Calculated properties

A Ru atom (bonded to H and 6 C, and to 2 Si and Ni of the surface) of intact adsorbed Ru(EtCp)2 on clean NiSi(010) surface (indexed in Pnma with b as the shortest axis) (adsorbate coverage of 0.44 per nm²) was studied in RPBE ΔSCF on r2SCAN+rVV10 geometries (remark: not checked against measurements; the thin slab distorts; the surface is metastable, as it has a lower form; partly dissociated, with a bond stretched by over 18%; less sure for a transition metal in a compound), where its core-level Ru 3d5/2 binding-energy shift (relative to Ru bonded to 10 C in gaseous Ru(EtCp)2, after adding the adsorbate-free surface's work function) equals -0.82 eV.

A Ru atom (bonded to 9 C, and to Ga of the surface) of intact adsorbed RuCp2 on clean GaN(10-10) (adsorbate coverage of 1.01 per nm²) was studied in HSE06 ΔSCF on r2SCAN+rVV10 geometries (remark: not checked against measurements; partly dissociated, with a bond stretched by over 18%; less sure for a transition metal in a compound), where its core-level Ru 3d5/2 binding-energy shift (relative to Ru bonded to 10 C in gaseous RuCp2) equals -0.45 eV.

A Ru atom (bonded to 10 C) of intact adsorbed Ru(EtCp)2 on bare Cu2O(111) (coverage 0.81 per nm²) was studied in r2SCAN ΔSCF on r2SCAN+rVV10 geometries (remark: not checked against measurements; another termination may be more stable; the surface is metastable, as it has a lower form; less sure, as electrons probably drifted into a level that the hole pulls down; less sure for a transition metal in a compound), where its core-level Ru 3d5/2 binding-energy shift (relative to Ru bonded to 10 C in gaseous Ru(EtCp)2) equals 0.12 eV and its final-state (screening) part of the Ru 3d5/2 shift (relative to Ru bonded to 10 C in gaseous Ru(EtCp)2) equals -1.34 eV.

A Ru atom (bonded to 4 O) of intact adsorbed RuO4 on Cl-terminated Si0.5Ge0.5(100)-(2×1) (one Cl per dimer atom) (adsorbate coverage of 0.82 per nm²) was studied in r2SCAN ΔSCF on r2SCAN+rVV10 geometries (remark: not checked against measurements; one random arrangement of the alloy; at best metastable, as a reacted form is lower; a bond of the surface opens; less sure, as electrons probably drifted into a level that the hole pulls down; less sure for a transition metal in a compound), where its ΔE_B(Ru 3d5/2) relative to Ru bound to 4 O in RuO4(g) equals -5.86 eV and its Ru 3d5/2 BE shift due to final-state effects, referenced to Ru with 4 bonded O neighbors in RuO4 vapor equals -3.65 eV.